Calculations on the (10-10) surface of MgAl2Si2 in P-3m1 (ending in half a plane of Mg over AlSi) with r2SCAN yield a surface energy of 0.96 J/m².
With r2SCAN, we obtain for a dilute W solute in D022 TiAl3 in I4/mmm (remark: it replaces Ti) a heat of solution at saturation of -0.24 eV and a change of volume of -4.8 Å³ per solute atom.
Calculations on the (Sn_Ga–C_O) defect complex in monoclinic Ga2O3 with HSE06 yield a metastable transition level above valence band (+1/0) of 3.24 eV, a metastable transition level below conduction band (+1/0) of 0.94 eV, a metastable transition level above valence band (0/-1) of 3.11 eV and a metastable transition level below conduction band (0/-1) of 1.08 eV.
With r2SCAN with HSE06 band edges, we obtain for the N_O defect in monoclinic LaB3O6 in C2/c (frac. coords [0.11, 0.11, 0.72], Wyckoff symbol 8f) a unpaired electrons (charge +2) of 1, a unpaired electrons (charge +1) of 0.00, a unpaired electrons (charge 0) of 1 and a unpaired electrons (charge -1) of 0.00.